Relaxed structures from a DFT study of these cases:
- an O vacancy with added F near the interface of amorphous SiO2 on β-Ga2O3(-201)
- an O vacancy near the interface of amorphous SiO2 on β-Ga2O3(-201)

They can include metastable forms and reference structures, such as a clean host or a free molecule. Learned potentials proposed many of the starting structures, and made any amorphous part.

A periodic cell (FGa60O155Si33, charge +1), relaxed in HSE06:
249
Lattice="10.5862 0 0 0.3246 10.5813 0 0 0 27.0751" pbc="T T T"
Ga 4.109 6.848 0.316
Ga 8.005 0.612 0.364
Ga 10.273 2.913 0.644
Ga 1.766 4.782 0.687
O 9.785 1.135 0.842
O 3.515 5.184 0.856
O 5.829 7.194 0.917
O 8.058 9.42 0.902
O 8.979 6.552 1.048
O 1.431 3.052 1.128
O 2.068 0.343 1.224
Ga 6.389 8.857 1.312
O 10.768 8.903 1.267
O 6.953 1.656 1.408
O 3.046 8.018 1.387
O 4.123 2.399 1.484
O 6.301 4.495 1.468
O 5.149 10.127 1.528
O 9.082 3.877 1.584
O 0.843 5.996 1.69
Ga 4.565 4.107 2.211
Ga 0.16 0.103 2.27
Ga 5.328 1.232 2.324
Ga 7.449 3.251 2.289
Ga 6.59 6.123 2.331
Ga 9.042 8.487 2.275
Ga 2.483 2.117 2.407
Ga 1.487 7.568 2.417
Ga 3.531 9.629 2.406
Ga 9.699 5.484 2.526
O 7.209 8.028 2.975
O 0.794 1.544 3.312
O 1.714 9.331 3.325
O 9.535 10.079 3.261
O 2.988 3.698 3.402
O 7.965 5.351 3.449
O 5.086 5.699 3.388
O 10.046 7.308 3.411
O 3.491 0.761 3.455
O 5.794 2.891 3.453
O 6.369 0.131 3.641
O 8.534 2.304 3.663
O 10.719 4.406 3.738
O 4.538 8.565 3.678
O 2.32 6.561 3.79
Ga 8.04 0.627 4.157
Ga 10.234 2.706 4.183
Ga 1.848 4.84 4.215
Ga 4.047 6.896 4.243
Ga 6.198 9.072 4.239
Ga 1.562 9.43 5.207
Ga 3.439 0.943 5.291
Ga 5.618 3.088 5.253
Ga 7.794 5.233 5.281
Ga 9.954 7.326 5.27
O 3.227 9.856 5.845
O 5.112 1.424 5.881
O 7.297 3.57 5.873
O 9.474 5.665 5.898
O 1.037 7.79 5.855
O 0.082 0.038 6.018
O 7.912 0.725 6.045
O 6.609 6.417 6.032
O 8.755 8.517 5.993
O 2.292 2.142 6.086
O 10.118 2.817 6.065
O 4.47 4.256 6.089
O 1.696 4.922 6.085
O 3.868 7.04 6.093
O 6.038 9.177 6.067
Ga 9.417 10.043 7.011
Ga 6.116 0.372 7.11
Ga 0.727 1.562 7.057
Ga 8.326 2.466 7.051
Ga 2.921 3.675 7.089
Ga 10.533 4.554 7.085
Ga 5.071 5.806 7.075
Ga 2.097 6.682 7.053
Ga 7.222 7.936 7.071
Ga 4.248 8.815 7.091
O 9.516 1.228 8.072
O 1.135 3.319 8.134
O 3.281 5.424 8.087
O 0.56 6.093 8.116
O 5.463 7.577 8.071
O 2.7 8.213 8.101
O 7.634 9.684 8.06
O 4.869 10.366 8.103
O 6.802 1.891 8.173
O 8.976 3.956 8.16
O 1.71 0.511 8.34
O 6.106 4.755 8.334
O 8.264 6.849 8.298
O 10.416 8.977 8.274
O 3.939 2.634 8.399
Ga 9.964 7.288 8.817
Ga 1.532 9.404 8.849
Ga 5.624 3.088 8.942
Ga 7.801 5.17 8.861
Ga 3.399 0.954 8.962
Ga 9.356 1.35 9.892
Ga 3.094 5.559 9.912
Ga 5.265 7.733 9.908
Ga 7.451 9.793 9.906
Ga 1.027 3.405 9.986
O 4.78 6.034 10.406
O 6.986 8.093 10.423
O 9.129 10.292 10.438
O 0.384 1.817 10.602
O 2.673 3.908 10.609
O 5.947 0.33 10.727
O 2.045 6.815 10.734
O 9.836 7.316 10.685
O 4.177 8.945 10.679
O 1.317 9.451 10.695
O 3.13 1.163 10.784
O 5.692 3.287 10.837
O 10.463 4.623 10.846
O 7.718 5.206 10.756
O 8.292 2.336 11.248
Ga 7.987 7.028 11.607
Ga 10.224 9.188 11.599
Ga 5.615 5.01 11.695
Ga 0.549 6.225 11.667
Ga 2.702 8.382 11.744
Ga 6.411 1.746 11.829
Ga 8.931 4.17 11.801
Ga 1.482 0.702 11.892
Ga 4.643 10.443 11.943
Ga 3.528 2.805 12.026
O 8.662 8.642 12.463
O 10.373 0.192 12.641
O 6.363 6.419 12.616
O 4.789 1.592 12.725
O 2.935 10.013 12.691
O 4.21 4.425 12.849
O 0.71 7.868 12.825
Ga 9.115 1.437 12.877
O 1.914 2.321 12.924
O 1.435 5.167 12.991
O 8.933 5.911 12.957
O 3.667 7.271 12.984
O 5.707 9.363 13.149
O 7.469 0.767 13.274
O 9.653 3.155 13.269
Ga 7.479 9.521 13.506
F 6.857 3.652 13.571
Ga 3.093 5.696 13.626
Ga 0.823 3.562 13.713
Ga 5.398 7.626 13.713
Si 8.409 6.563 14.424
O 7.367 7.826 14.487
Si 0.555 7.883 14.458
O 0.844 9.379 14.945
O 1.656 6.844 15.045
O 9.77 7.226 15.024
Si 6.986 3.896 15.181
O 7.814 5.279 15.268
O 0.704 4.201 15.417
O 4.813 7.238 15.39
O 9.223 0.361 15.677
O 7.675 2.541 15.687
O 3.109 5.139 15.698
O 5.493 4.002 15.76
Si 1.465 5.492 15.956
Si 0.463 10.409 16.124
O 1.112 1.115 16.328
Si 8.103 1.21 16.51
O 3.174 2.776 16.478
Si 4.087 4.091 16.543
Si 4.836 8.016 16.765
O 3.887 9.354 16.849
O 6.826 0.326 16.954
O 6.362 8.458 17.151
Si 2.073 1.962 17.347
O 0.882 5.935 17.361
O 0.495 9.499 17.44
O 8.903 1.644 17.826
O 4.229 7.123 17.989
Si 6.715 9.749 18.046
O 4.319 4.563 18.069
O 2.995 1.014 18.239
O 8.086 4.094 18.193
Si 3.778 10.068 18.314
O 1.241 2.901 18.369
O 9.09 6.392 18.704
O 6.421 6.047 18.786
Si 10.71 6.251 18.761
Si 8.428 2.7 18.936
Si 4.813 5.912 18.865
O 5.324 10.073 18.859
Si 0.961 9.173 18.955
Si 7.857 5.422 19.107
O 7.956 9.486 19.054
O 2.55 9.398 19.154
O 0.702 7.63 19.308
O 7.038 2.203 19.602
O 0.512 5.042 19.732
Si 0.592 3.434 19.767
O 10.519 10.077 19.83
O 9.685 2.833 19.929
Si 8.978 9.781 20.288
O 4.286 5.968 20.383
O 7.854 4.941 20.644
O 8.088 0.449 21.116
Si 6.918 1.546 21.09
O 1.4 3.072 21.086
O 5.473 0.866 21.298
O 9.089 8.548 21.327
O 3.301 10.29 21.734
Si 7.27 4.343 22.04
Si 4.377 5.611 21.978
O 7.294 2.726 22.12
Si 4.12 0.82 22.18
O 3.538 2.306 22.185
O 5.712 4.729 22.18
Si 2.337 3.348 22.366
O 3.021 4.809 22.367
O 0.879 8.799 22.546
Si 9.822 8.656 22.777
Si 2.157 9.785 22.831
O 4.513 6.892 22.953
O 8.248 4.931 23.168
O 1.188 0.594 23.308
O 9.273 10.005 23.502
O 9.325 7.344 23.582
O 4.541 0.517 23.707
O 1.468 3.104 23.735
O 3.058 9.196 24.03
Si 8.267 6.227 24.134
O 6.738 6.666 24.266
Si 0.915 1.729 24.396
Si 5.226 7.194 24.407
O 9.922 1.61 24.733
O 5.518 8.774 24.685
Si 4.392 9.9 24.658
Si 8.993 0.255 24.884
O 8.721 5.793 25.604
O 4.291 6.673 25.598
O 7.678 0.739 25.651
O 1.653 1.435 25.822
O 9.921 9.72 25.916
O 4.067 10.485 26.132
O 0.225 7.243 26.303
O 1.795 9.383 26.333
Si 2.245 0.178 26.668
O 10.717 4.646 26.713
Si 0.362 8.791 26.69
Si 9.79 6.049 26.761

A periodic cell (FGa60O156Si33, charge -1), relaxed in r2SCAN:
250
Lattice="10.5862 0 0 0.3246 10.5813 0 0 0 27.0751" pbc="T T T"
Ga 3.96 6.863 0.302
Ga 7.932 0.637 0.465
Ga 10.176 2.917 0.617
Ga 1.659 4.794 0.665
O 5.713 7.194 0.848
O 9.725 1.136 0.885
O 3.415 5.184 0.877
O 7.959 9.418 0.892
O 1.364 3.031 1.03
O 2.037 0.27 1.114
O 8.826 6.562 1.146
O 10.644 8.908 1.239
Ga 6.281 8.852 1.284
O 2.941 8.022 1.398
O 6.885 1.667 1.51
O 4.069 2.404 1.472
O 6.235 4.493 1.465
O 5.071 10.147 1.504
O 9.01 3.877 1.602
O 0.733 6.015 1.664
Ga 4.49 4.119 2.218
Ga 0.079 0.075 2.265
Ga 2.411 2.114 2.345
Ga 6.529 6.131 2.3
Ga 8.951 8.454 2.268
Ga 5.245 1.234 2.37
Ga 7.38 3.278 2.364
Ga 1.392 7.564 2.435
Ga 3.452 9.635 2.379
Ga 9.63 5.468 2.58
O 7.113 7.997 2.954
O 0.75 1.532 3.271
O 1.631 9.336 3.319
O 9.447 10.058 3.258
O 3.424 0.764 3.436
O 2.909 3.682 3.38
O 5.017 5.714 3.366
O 9.989 7.3 3.435
O 5.716 2.908 3.487
O 7.884 5.298 3.47
O 6.298 0.106 3.661
O 8.491 2.287 3.691
O 10.681 4.378 3.735
O 4.464 8.566 3.663
O 2.254 6.541 3.78
Ga 7.973 0.611 4.18
Ga 10.2 2.673 4.203
Ga 1.805 4.821 4.247
Ga 3.98 6.896 4.252
Ga 6.127 9.044 4.255
Ga 1.516 9.433 5.224
Ga 3.384 0.948 5.29
Ga 5.567 3.085 5.297
Ga 7.748 5.222 5.316
Ga 9.917 7.326 5.305
O 3.194 9.848 5.839
O 5.067 1.404 5.88
O 7.261 3.55 5.887
O 9.447 5.647 5.892
O 1.014 7.779 5.857
O 0.032 0.051 6.009
O 6.564 6.423 6.032
O 8.709 8.519 6.003
O 7.866 0.715 6.063
O 2.238 2.154 6.076
O 10.083 2.812 6.078
O 4.412 4.269 6.088
O 1.663 4.921 6.107
O 3.828 7.038 6.102
O 5.994 9.16 6.084
Ga 9.377 10.044 7.047
Ga 6.082 0.364 7.133
Ga 0.69 1.565 7.091
Ga 8.29 2.458 7.088
Ga 2.879 3.674 7.132
Ga 10.496 4.547 7.118
Ga 5.036 5.8 7.11
Ga 2.072 6.675 7.093
Ga 7.188 7.928 7.112
Ga 4.22 8.809 7.118
O 9.497 1.222 8.098
O 3.269 5.425 8.129
O 0.529 6.087 8.126
O 5.44 7.553 8.097
O 2.677 8.208 8.111
O 7.611 9.68 8.091
O 4.845 10.355 8.116
O 6.763 1.879 8.173
O 1.102 3.317 8.164
O 8.944 3.951 8.169
O 10.414 8.955 8.248
O 1.702 0.493 8.323
O 6.096 4.725 8.319
O 8.252 6.819 8.293
O 3.92 2.613 8.373
Ga 9.941 7.285 8.845
Ga 7.774 5.153 8.917
Ga 1.512 9.399 8.872
Ga 3.379 0.946 8.984
Ga 5.594 3.07 8.978
Ga 9.388 1.332 9.951
Ga 3.144 5.536 9.993
Ga 5.295 7.677 9.965
Ga 7.471 9.813 9.972
Ga 0.986 3.424 10.052
O 7.025 8.082 10.405
O 9.202 10.232 10.409
O 4.849 5.97 10.467
O 0.458 1.762 10.592
O 2.675 3.872 10.602
O 9.855 7.312 10.696
O 4.218 8.931 10.684
O 1.353 9.431 10.706
O 6.023 0.368 10.829
O 3.193 1.144 10.798
O 5.64 3.236 10.832
O 7.686 5.196 10.787
O 2.042 6.782 10.77
O 10.379 4.579 10.908
O 8.363 2.273 11.274
Ga 8.013 7.04 11.624
Ga 10.268 9.172 11.642
Ga 0.511 6.18 11.717
Ga 5.773 4.93 11.803
Ga 2.731 8.371 11.755
Ga 1.542 0.699 11.93
Ga 6.485 1.839 11.989
Ga 3.603 2.803 12.015
Ga 8.814 4.122 11.983
Ga 4.723 10.446 11.974
O 8.681 8.651 12.463
O 6.422 6.468 12.637
O 10.442 0.155 12.68
O 2.995 10 12.705
O 4.82 1.585 12.795
O 4.241 4.427 12.837
O 1.992 2.303 12.928
O 9.049 5.949 12.93
O 0.755 7.897 12.864
Ga 9.191 1.399 12.983
O 1.474 5.124 12.968
O 3.724 7.277 12.97
O 7.071 3.664 13.138
O 5.77 9.362 13.194
O 9.761 3.1 13.344
O 7.548 0.722 13.361
Ga 3.125 5.703 13.599
Ga 7.544 9.494 13.595
Ga 5.436 7.629 13.729
Ga 0.916 3.528 13.761
Si 8.515 6.549 14.434
O 7.48 7.817 14.548
Si 0.658 7.878 14.514
Si 7.111 3.816 14.804
O 1.791 6.796 14.963
O 7.911 5.206 15.141
O 9.886 7.166 15.058
O 0.973 9.293 15.159
O 5.615 3.925 15.428
O 4.907 7.241 15.41
O 7.793 2.491 15.462
O 0.844 4.198 15.457
O 3.263 5.136 15.64
O 9.4 0.301 15.751
Si 1.634 5.493 15.954
O 1.238 1.167 16.202
O 3.36 2.743 16.309
Si 4.302 4.041 16.345
Si 0.646 10.379 16.345
Si 8.213 1.215 16.387
O 6.952 0.294 16.816
Si 4.933 8.015 16.793
O 4.031 9.375 16.849
Si 2.206 2.012 17.196
O 6.457 8.444 17.205
O 1.095 6.058 17.326
O 8.887 1.764 17.725
O 0.866 9.733 17.767
O 4.66 4.496 17.857
O 4.335 7.059 17.978
Si 6.843 9.801 17.992
O 8.275 4.281 18.125
O 3.072 1.096 18.17
O 1.396 3.055 18.152
Si 3.933 10.173 18.28
O 9.27 6.605 18.554
Si 0.306 6.399 18.711
Si 8.537 2.854 18.825
Si 4.97 5.819 18.779
O 5.499 10.3 18.766
O 6.563 6.104 18.881
Si 8.085 5.613 19.042
O 8.03 9.531 19.052
O 2.907 9.453 19.248
O 0.932 7.672 19.374
O 7.183 2.487 19.642
Si 0.72 3.504 19.564
O 0.581 5.102 19.622
Si 1.295 9.248 19.561
O 9.839 2.866 19.764
O 10.495 10.101 19.939
O 4.303 5.665 20.25
Si 8.984 9.824 20.339
O 8.296 5.225 20.601
O 1.544 3.069 20.845
O 8.118 0.561 21.079
Si 7.252 1.876 21.152
O 1.719 9.15 21.251
F 4.941 9.886 21.421
O 8.858 8.657 21.489
O 5.782 1.61 21.719
O 3.198 1.457 21.818
Si 4.528 5.255 21.816
Si 7.66 4.579 21.939
O 6.062 4.778 21.924
Si 2.464 2.861 22.121
O 7.96 2.997 22.072
Si 4.558 0.693 22.157
O 3.539 4.05 22.231
Si 1.519 9.393 22.783
O 4.257 6.439 22.892
Si 9.219 8.771 23.073
O 0.833 0.358 23.153
O 8.35 5.266 23.206
O 10.81 8.537 23.342
O 1.584 2.789 23.504
O 8.806 10.272 23.584
O 4.547 0.387 23.739
O 2.863 9.145 23.686
O 8.35 7.734 23.958
Si 0.881 1.525 24.242
Si 4.842 6.896 24.349
O 5.269 8.467 24.339
Si 7.834 6.259 24.358
Si 4.208 9.668 24.43
O 6.246 6.125 24.538
O 9.924 1.686 24.756
Si 8.843 0.454 24.95
O 1.699 1.209 25.628
O 3.822 6.685 25.578
O 7.624 1.034 25.803
O 8.419 5.764 25.766
O 9.77 9.839 25.915
O 3.969 10.086 25.997
O 10.496 7.272 26.27
O 1.637 9.238 26.256
Si 10.744 8.808 26.64
Si 2.522 10.557 26.561
O 10.566 4.677 26.715
Si 9.582 6.044 26.814

A periodic cell (FGa60O156Si33, net moment 1 μB), relaxed in r2SCAN:
250
Lattice="10.5862 0 0 0.3246 10.5813 0 0 0 27.0751" pbc="T T T"
Ga 7.941 0.593 0.417
Ga 3.992 6.781 0.381
Ga 10.216 2.88 0.649
Ga 1.696 4.756 0.705
O 9.736 1.095 0.847
O 5.744 7.152 0.868
O 7.992 9.378 0.875
O 3.434 5.136 1
O 2.157 0.275 1.081
O 1.387 3.007 1.097
O 8.873 6.553 1.153
O 10.662 8.903 1.24
Ga 6.316 8.815 1.282
O 2.955 7.984 1.4
O 5.095 10.111 1.439
O 6.91 1.642 1.461
O 4.101 2.38 1.474
O 6.259 4.471 1.478
O 9.037 3.861 1.598
O 0.744 6.003 1.654
Ga 0.054 0.049 2.287
Ga 5.274 1.195 2.333
Ga 7.407 3.244 2.341
Ga 4.528 4.071 2.267
Ga 6.551 6.102 2.325
Ga 8.967 8.418 2.261
Ga 3.474 9.613 2.344
Ga 2.449 2.067 2.356
Ga 1.409 7.538 2.455
Ga 9.652 5.448 2.598
O 7.133 7.981 2.959
O 0.754 1.493 3.272
O 1.639 9.323 3.304
O 9.438 10.028 3.266
O 3.447 0.723 3.425
O 2.951 3.612 3.441
O 5.053 5.683 3.408
O 10.017 7.287 3.438
O 5.749 2.875 3.478
O 7.914 5.296 3.479
O 6.301 0.087 3.632
O 4.477 8.545 3.639
O 8.507 2.261 3.671
O 10.709 4.35 3.734
O 2.275 6.502 3.78
Ga 7.968 0.597 4.176
Ga 10.21 2.651 4.204
Ga 6.131 9.03 4.248
Ga 1.834 4.78 4.255
Ga 3.996 6.88 4.251
Ga 1.507 9.445 5.209
Ga 3.378 0.951 5.274
Ga 5.56 3.091 5.282
Ga 7.744 5.229 5.321
Ga 9.911 7.336 5.304
O 1.01 7.791 5.848
O 3.182 9.855 5.832
O 5.056 1.413 5.87
O 7.25 3.557 5.883
O 9.442 5.658 5.896
O 0.017 0.062 5.996
O 6.556 6.431 6.031
O 8.696 8.526 5.998
O 7.844 0.724 6.056
O 2.226 2.156 6.065
O 10.065 2.82 6.075
O 4.407 4.275 6.083
O 1.653 4.928 6.109
O 3.821 7.049 6.096
O 5.981 9.169 6.074
Ga 9.357 10.061 7.033
Ga 6.065 0.379 7.125
Ga 0.672 1.577 7.08
Ga 8.271 2.475 7.089
Ga 2.869 3.679 7.117
Ga 10.481 4.561 7.116
Ga 5.028 5.81 7.102
Ga 2.06 6.686 7.076
Ga 7.169 7.942 7.106
Ga 4.206 8.818 7.106
O 9.471 1.237 8.092
O 3.257 5.438 8.112
O 0.516 6.108 8.131
O 5.42 7.567 8.096
O 2.662 8.215 8.109
O 7.587 9.693 8.085
O 4.83 10.368 8.107
O 6.743 1.893 8.182
O 1.081 3.331 8.151
O 8.918 3.971 8.172
O 10.389 8.98 8.235
O 1.682 0.514 8.317
O 6.073 4.745 8.332
O 8.223 6.839 8.298
O 3.9 2.632 8.371
Ga 9.913 7.311 8.819
Ga 1.492 9.416 8.842
Ga 7.751 5.176 8.93
Ga 3.364 0.96 8.968
Ga 5.571 3.09 8.982
Ga 9.335 1.366 9.942
Ga 0.933 3.46 10.027
Ga 3.116 5.555 9.955
Ga 5.246 7.71 9.958
Ga 7.424 9.842 9.957
O 6.971 8.119 10.419
O 9.149 10.267 10.411
O 4.801 6.009 10.49
O 0.405 1.804 10.583
O 2.617 3.91 10.596
O 9.803 7.381 10.677
O 4.179 8.987 10.657
O 1.313 9.454 10.677
O 5.984 0.393 10.833
O 3.163 1.185 10.781
O 5.576 3.273 10.845
O 10.283 4.617 10.831
O 7.614 5.252 10.807
O 2.03 6.779 10.805
O 8.308 2.313 11.273
Ga 0.407 6.22 11.634
Ga 10.215 9.204 11.622
Ga 7.918 7.093 11.66
Ga 2.686 8.447 11.714
Ga 5.734 4.978 11.833
Ga 1.506 0.741 11.88
Ga 6.453 1.864 11.976
Ga 3.575 2.821 11.979
Ga 8.759 4.157 11.965
Ga 4.693 10.479 11.98
O 8.639 8.687 12.497
O 10.422 0.173 12.646
O 6.332 6.527 12.711
O 2.955 10.057 12.688
O 4.791 1.625 12.796
O 4.145 4.476 12.836
O 0.754 7.933 12.841
O 1.957 2.328 12.907
O 1.313 5.145 12.886
O 9.001 6.016 12.917
Ga 9.186 1.42 12.999
O 3.687 7.381 12.953
O 7.004 3.773 13.131
O 5.72 9.406 13.228
O 9.712 3.146 13.331
Ga 2.963 5.798 13.276
O 7.527 0.768 13.37
Ga 7.491 9.542 13.622
Ga 0.879 3.546 13.729
Ga 5.348 7.697 13.849
Si 8.501 6.627 14.426
Si 0.701 7.862 14.478
O 7.424 7.859 14.598
Si 7.058 3.948 14.788
O 1.815 6.716 14.884
O 9.881 7.266 15.023
O 7.94 5.276 15.15
O 1.062 9.283 15.159
O 9.69 0.752 15.361
O 7.692 2.586 15.422
O 0.963 4.158 15.436
O 5.593 4.137 15.454
O 4.615 7.591 15.516
Si 1.668 5.484 15.992
Si 8.354 1.315 16.146
O 3.257 5.202 16.139
Si 0.693 10.54 16.108
O 7.422 0 16.387
O 1.522 1.058 16.378
O 3.569 2.685 16.39
Si 4.369 4.082 16.507
Si 4.818 8.048 17.021
O 0.855 6.178 17.18
O 6.387 8.454 17.207
Si 2.43 2.024 17.329
O 10.825 9.928 17.537
O 8.931 1.79 17.556
O 3.963 9.345 17.555
Si 7.067 9.821 17.682
O 4.877 4.356 18.027
O 8.326 4.318 18.146
O 4.386 6.914 18.107
O 1.585 3.14 18.168
O 5.638 0.253 18.272
O 3.249 1.219 18.449
Si 0.223 6.495 18.629
Si 8.653 2.847 18.718
O 9.189 6.656 18.704
Si 4.422 10.453 18.659
Si 5.021 5.701 18.943
O 8.082 9.402 18.864
Si 0.655 9.493 19.045
O 6.586 6.071 19.143
O 0.82 7.893 19.149
Si 8.101 5.557 19.184
O 2.052 10.245 19.416
O 7.335 2.376 19.51
Si 0.823 3.629 19.529
O 0.638 5.231 19.521
O 9.988 2.86 19.613
O 10.183 10.043 20.135
O 4.524 10.015 20.227
O 4.272 5.508 20.374
Si 8.627 9.667 20.353
O 8.393 5.029 20.694
O 1.553 3.381 20.908
Si 7.054 1.794 20.981
O 7.497 0.275 21.063
F 5.508 1.873 21.241
O 8.566 8.443 21.421
O 2.861 1.324 21.547
Si 3.637 10.373 21.526
O 2.342 9.338 21.555
Si 4.551 5.047 21.919
O 7.843 2.742 22.021
Si 7.687 4.362 21.997
O 6.114 4.669 21.956
Si 2.423 2.762 22.088
O 3.653 3.771 22.344
O 10.761 8.316 22.909
Si 9.137 8.561 22.947
O 4.425 10.186 22.943
O 4.265 6.215 23.006
Si 1.552 9.144 22.975
O 8.376 4.946 23.316
O 1.519 2.611 23.445
O 0.944 0.059 23.493
O 8.841 10.063 23.498
O 8.401 7.49 23.884
O 2.677 8.534 23.963
Si 0.826 1.436 24.307
Si 4.064 9.358 24.29
Si 7.883 6.043 24.395
Si 4.865 6.672 24.461
O 5.226 8.269 24.487
O 9.823 1.568 24.607
O 6.298 5.945 24.591
Si 8.82 0.287 24.869
O 7.586 0.822 25.727
O 3.859 6.42 25.684
O 3.899 10.264 25.65
O 1.543 1.314 25.769
O 8.502 5.686 25.817
O 9.834 9.729 25.828
O 10.586 7.234 26.281
O 1.695 9.262 26.304
Si 2.226 0.036 26.518
O 10.639 4.631 26.729
Si 10.81 8.777 26.658
Si 9.671 6.011 26.852
